First-principles data

1. Hf3Co7Ni2 (space group C2/m), Zn substituting for Ni, 1 in 6: r2SCAN density of states within about 0.4 eV of the Fermi level 0.815 states/eV per atom, spin polarisation near the Fermi level -39.24 %, net spin moment of the cell 25.8 μB, largest spin moment on one atom 1.579 μB
2. AsBa₃Sr (space group R3̄m), Rb at the Ba position, 1 in 21: r2SCAN density of states within about 0.4 eV of the Fermi level 1.006 states/eV per atom
3. Ni₅Pt₇ (space group P2/m), neutral Ni-on-Pt antisite (next to 7 Ni and 5 Pt), 24-atom cell: optPBE-vdW density of states within about 0.4 eV of the Fermi level 1.534 states/eV per atom, spin polarisation near the Fermi level -38.29 %, net spin moment of the cell 11 μB, largest spin moment on one atom 0.756 μB
4. Cu3Au-type InPt₃, Mo at the In position, 1 in 8: LDA density of states within about 0.4 eV of the Fermi level 0.611 states/eV per atom
5. CCrMn₂ (space group Cmcm), neutral O interstitial, 24-atom cell: vdW-DF-C09 density of states within about 0.4 eV of the Fermi level 0.907 states/eV per atom
6. AuIr₅Zn₆ (space group Immm): r2SCAN+SOC density of states within about 0.4 eV of the Fermi level 0.498 states/eV per atom
7. As₃GeRh₆Sr (space group P6̄m2), neutral Rh vacancy (11-fold site), 33-atom cell: HSE06 density of states within about 0.4 eV of the Fermi level 0.340 states/eV per atom
8. Cu₁₁NiPt₄ (space group Fmmm), neutral Cu vacancy (site 3 of 5), 32-atom cell: PBEsol density of states within about 0.4 eV of the Fermi level 0.692 states/eV per atom
9. L12 Rh₃Ta (space group Pm3̄m), Pd at the Ta position, 1 in 8: PBEsol density of states within about 0.4 eV of the Fermi level 0.807 states/eV per atom
10. Ag₂Al₃Sr (space group P6/mmm): r2SCAN density of states within about 0.4 eV of the Fermi level 0.260 states/eV per atom
11. Co₇Ge₆Ti₄ (space group Im3̄m), Sb at the Ge position, 16.7% Sb: HSE12s density of states within about 0.4 eV of the Fermi level 0.387 states/eV per atom
12. Co₃Fe₂Ge (space group P3̄m1): GAM (remark: doubtful) density of states within about 0.4 eV of the Fermi level 0.579 states/eV per atom, spin polarisation near the Fermi level -49.83 %